Compound, Case, Theory, Remark, Energy of the reaction-path end point relative to the neutral site and H2 at infinite separation [eV]
O vacancy in the vicinity of the a-SiO2/a-HfO2 interface (model no. 2), "2.6 Å into the amorphous HfO2 from interface 1, total charge 0, reaction: the O vacancy + H2 → 2 H on its cations", HSE06, one path at one site in one model; the products have a lower arrangement; not checked against measurements, -1.16